1. bare W(110) surface, band of the Mo-Cl stretch of Cl bonded to Mo and W (one mode per cell) at the reacting site after the step MoCl4* → MoCl3* + Cl* (earlier: MoCl5 dissociates at its bond to Cl), 1.1 nm² cell: rev-vdW-DF2 (remark: not checked against measurements; the product may have lower forms) integrated IR absorption intensity per cell, polarised along the surface normal 2.0 km/mol
2. hydroxylated monoclinic HfO2(-111), with 2.3 terminal OH and 2.3 bridging OH per nm², band of the Hf-O stretch of OH bonded to two Hf (the lower in wavenumber of 2 such; one mode per cell) at the reacting site before the step O-H* + O-HfCl3* → (O)2HfCl2* + HCl (earlier: HfCl4 binds at O-H and loses Cl as HCl), 1.3 nm² cell: r2SCAN+rVV10 (remark: not checked against measurements; less sure, as it couples to atoms that were held) integrated IR absorption intensity per cell, polarised along the surface normal 4.9 km/mol
3. hydroxylated α-Al₂O₃(0001) surface with 15.3 bridging OH groups per nm², band of the bend of OH bonded to two Al (the 2nd highest in wavenumber of 4 such; one mode per cell) at the reacting site after the step O-SiMe3* + AlMe3 → O-AlMe2* + SiMe4 (earlier: SiMe3(NMe2) binds at O-H and loses NMe2 as HNMe2), 1.4 nm² cell: DFT-PBEsol (remark: not checked against measurements; the product may have lower forms) integrated IR absorption intensity per cell, polarised along the surface normal 29 km/mol
4. 2×1 reconstruction of clean Si₀.₅Ge₀.₅(001), band of the Si-C stretch of CH3 bonded to Si (mixed with the wag of SiH2 bonded to C and Si; one mode per cell) at the reacting site after the step SiH3CH3(g) → SiH2CH3* + H* (at the two atoms of one dimer (bare Si and bare Si)), 2.5 nm² cell: r2SCAN+rVV10 (remark: not checked against measurements; the product may have lower forms) integrated IR absorption intensity per cell, polarised along the surface normal 17 km/mol
5. otherwise H-terminated Si(110), band of the Si-Cl stretch of Cl bonded to Si (mixed with the motion of the slab's own bonds; one mode per cell) at the reacting site after the step SiCl4(g) → SiCl3* + Cl* (at two bonded surface atoms (bare Si and bare Si)), 1.3 nm² cell: DFT-PBEsol (remark: not checked against measurements; the product may have lower forms; rough, from few k-points) absolute IR intensity A per cell (E ∥ surface, both directions summed) 71 km/mol
6. amorphous SiO2 with 4.1 OH per nm², band of the Si-O stretch of OH bonded to Hf and Si (mixed with the torsion of OH bonded to Si; 2 modes per cell) at the reacting site before the step O-H* + O-Hf(OH)3* → (O)2Hf(OH)2* + H2O (earlier: HfCl4 binds at O-H and loses Cl as HCl, then H2O replaces the grafted group's Cl with OH, releasing HCl (three times)), 1.5 nm² cell: rev-vdW-DF2 (remark: not checked against measurements; one small patch, and a learned potential made the glass) integrated IR absorption intensity per cell, polarised along the surface normal 17 km/mol
7. a-InGaZnO₄ surface at a coverage of 6.9 OH/nm², band of the scissor of SiH2 bonded to two O (one mode per cell) at the reacting site after the step O-H* + O-SiH3* → (O)2SiH2* + H2 (earlier: SiH3(NiPr2) binds at O-H and loses NiPr2 as HNiPr2), 1.2 nm² cell: r2SCAN+rVV10 (remark: not checked against measurements; one small patch, and a learned potential made the glass; the product may have lower forms) integrated IR absorption intensity per cell, polarised along the surface normal 50 km/mol
8. bare GaN(10-10), band of the symmetric Ga-N stretch of N bonded to three Ga and Hf (mixed with the skeletal bend at Ga bonded to four N; 2 modes per cell) at the reacting site after the step Hf(NMe2)4 → Hf(NMe2)3* + NMe2*, 1.0 nm² cell: rev-vdW-DF2 (remark: not checked against measurements; the product may have lower forms) integrated IR absorption intensity per cell, polarised along the surface normal 1.2 km/mol
9. bare Ru(0001), band of the symmetric C-H stretch of CH3 bonded to C (2 modes per cell) at the reacting site after the step ZnEt* → Zn* + Et* (earlier: ZnEt2 dissociates at its bond to Et), 1.0 nm² cell: rev-vdW-DF2 (remark: not checked against measurements; the product may have lower forms) integrated IR absorption intensity per cell, polarised along the surface normal 40 km/mol
10. β-Si₃N₄(0001) surface terminated with 6.0 NH₂ and 6.0 NH per nm², band of the symmetric N-H stretch of weakly hydrogen-bonded NH2 bonded to Hf and Si (2 modes per cell) at the reacting site after the step N-H* + N-Hf(NH2)3* → (N)2Hf(NH2)2* + NH3 (earlier: HfCl4 binds at N-H and loses Cl as HCl, then NH3 replaces the grafted group's Cl with NH2, releasing HCl (three times)), 1.5 nm² cell: rev-vdW-DF2 (remark: not checked against measurements; the product may have lower forms) integrated IR absorption intensity per cell, polarised along the surface normal 2.1 km/mol
11. Ga₂O₃(010) (β phase, clean surface), band of the Mo-O stretch of O bonded to two Ga and Mo (mixed with the Ga-O stretch of O bonded to two Ga and Mo; skeletal bend at Ga bonded to five O; one mode per cell) at the reacting site after the step MoO2Cl2 → MoO2Cl* + Cl*, 1.4 nm² cell: DFT-PBEsol (remark: not checked against measurements; other bonds also changed, which the equation doesn't show; the product may have lower forms; rough, from few k-points) absolute IR intensity A per cell (E ∥ surface, both directions summed) 750 km/mol
12. bare Mo(110), band of the torsion of CH3 bonded to three Mo (one mode per cell) at the reacting site after the step OMe* → O* + CH3* (earlier: OMe is adsorbed alone), 1.1 nm² cell: r2SCAN+rVV10 (remark: not checked against measurements; the product may have lower forms) integrated IR absorption intensity per cell, polarised along the surface normal 0.0 km/mol